Computed values

Q: What does DFT-r2SCAN give for Sc6Sn2CN [P4/mmm]?
A: The NN Sc–N separation is 2.22 angstrom, the NN Sc–C separation is 2.24 angstrom and the NN Sc–Sn separation is 3.16 angstrom.